1. (010) monoclinic N6Y5Zr surface in C2/m, 10.2-Å-thick slab: PBEsol surface energy σ 2.19 J/m²
2. Ta4CoP in P4/mcc, (101) surface, 7.7 Å film: PBEsol surface energy σ 2.80 J/m²
3. (11-20) hexagonal Br2HK surface in P63/mmc, 12.8-Å-thick slab: optPBE-vdW (remark: doubtful: it includes the strain energy of another functional's geometry) surface energy σ 0.18 J/m²
4. (100) orthorhombic Co2Y2Zr surface in Immm, 7.5-Å-thick slab: PET-OMat-S (machine-learned potential) surface energy σ 1.24 J/m²
5. (100) monoclinic Co5Cr surface in C2/m, 11.0-Å-thick slab: MACE-MPA-0 (machine-learned potential) surface energy σ 2.59 J/m²
6. (11-20) hexagonal GeInN2Ti4 surface in P-6m2, 7.6-Å-thick slab: LDA (remark: doubtful: it includes the strain energy of another functional's geometry) surface energy σ 2.23 J/m²
7. (110) tetragonal CoNiSb2Zr2 surface in I-42d, 8.5-Å-thick slab: PBEsol surface energy σ 1.52 J/m²
8. (101) tetragonal B2Nb3 surface in P4/mbm, 5.8-Å-thick slab: HSE06 (remark: doubtful: it includes the strain energy of another functional's geometry) surface energy σ 3.66 J/m²
9. (100) tetragonal CaGa3Mg surface in I-4m2, 6.3-Å-thick slab: HSE06 (remark: doubtful: it includes the strain energy of another functional's geometry) surface energy σ 0.99 J/m²
10. MgZnO2 in Pna21, (100) surface, 11.3 Å film: PBEsol+D3 (remark: doubtful: it includes the strain energy of another functional's geometry) surface energy σ 1.62 J/m²
11. (010) monoclinic S2SbTe3Y6 surface in C2/m, 18.5-Å-thick slab: r2SCAN surface energy σ 0.97 J/m²
12. (100) tetragonal Cu2GeMgSe4 surface in I-42m, 5.7-Å-thick slab: HSE06 surface energy σ 0.35 J/m²
13. (001) orthorhombic Al2Cu3Zn surface in Imma, 18.8-Å-thick slab: PBEsol surface energy σ 1.13 J/m²
14. (100) tetragonal AlCaMgPt2 surface in I-4m2, 10.2-Å-thick slab: PET-OMat-S (machine-learned potential) surface energy σ 0.98 J/m²
15. (11-20) rhombohedral CrCsSe2 surface in R-3m, 9.6-Å-thick slab: r2SCAN+rVV10 (remark: doubtful: it includes the strain energy of another functional's geometry) surface energy σ 0.54 J/m²
16. LiAg3Cl4 in I-42m, (100) surface, 8.7 Å film: HSE06 surface energy σ 0.29 J/m²
17. (10-10) hexagonal CrFe3Nb2 surface in P63/mmc, 12.5-Å-thick slab: PBEsol surface energy σ 3.23 J/m²
18. Ba2GeO2S2 in P21/m, (010) surface, 6.1 Å film: MACE-MPA-0+D3(BJ) (machine-learned potential) surface energy σ 0.54 J/m²
19. (10-10) trigonal GeNi4SiSr2 surface in P-3m1, 7.0-Å-thick slab: HSE06 (remark: doubtful: it includes the strain energy of another functional's geometry) surface energy σ 1.39 J/m²
20. V4NiGa in Cmmm, (100) surface, 7.8 Å film: PBEsol surface energy σ 2.50 J/m²
21. Pt5Au in P4/mmm, (110) surface, 7.9 Å film: r2SCAN+SOC (remark: doubtful: it includes the strain energy of another functional's geometry) surface energy σ 1.87 J/m²
22. ScSeS in C2/m, (001) surface, 5.0 Å film: r2SCAN surface energy σ 0.26 J/m²
23. Ca2Pd6Sn in P-3m1, (0001) surface, 11.9 Å film: r2SCAN+D3(BJ)+SOC surface energy σ 1.31 J/m²
24. Sc2InN in P63/mmc, (10-10) surface, 8.4 Å film: PBEsol surface energy σ 1.77 J/m²